First-principles data

According to rVV10, C16H24Br4CuN2 (C2, #5) (using the C16H24Cl4CuN2 cell parameters) has an orientationally averaged effective hole mass (harmonic average) of 4.347 m0 and a maximum site-projected spin moment of 0.424 Bohr magnetons.
At the HSE06+D3 level, C6H7NTe3 (P21/m) (remark: doubtful) shows an orientationally averaged effective hole mass (harmonic average) of 0.724 m0.
According to TASK, IMgO6Tl (P312, #149) (remark: doubtful) has an orientationally averaged effective hole mass (harmonic average) of 3.713 m0.
At the mBJ level, sodium perrhenate (I4_1/amd, #141) shows an orientationally averaged effective hole mass (harmonic average) of 4.029 m0.
According to DFT-HSE06, O6PbSn2Zr (P4mm, #99) (under 5 GPa pressure) (remark: doubtful) has an orientationally averaged effective hole mass (harmonic average) of 0.688 m0.
At the DFT-PBEsol level, yttrium scandate (Pmn2_1, #31) shows an orientationally averaged effective hole mass (harmonic average) of 2.557 m0.
According to AK13, AuCu2InSe4Ti (P-42m, #111) (remark: doubtful) has an orientationally averaged effective hole mass (harmonic average) of 0.847 m0.
According to r2SCAN+D3(BJ), C6N6Se3 (P2_1, #4) (under 2 GPa pressure) has an orientationally averaged effective hole mass (harmonic average) of 1.299 m0.